Re3Se2Te4 [P-6m2, No. 187] by rev-vdW-DF2 => total magnetic moment per atom 0.12 μB per atom
ordered Mg0.5Cd0.5Cl [P63/mmc, No. 194] by vdW-DF-C09 => energy difference ΔE with respect to the R-3m phase 0.22 meV atom⁻¹